Ga₄NbNi₅ [P6₃/mmc] by r2SCAN meta-GGA -> bulk modulus B0 183 GPa
AgS₂ [Cc] by r2SCAN meta-GGA -> enthalpy of formation -0.01 eV atom⁻¹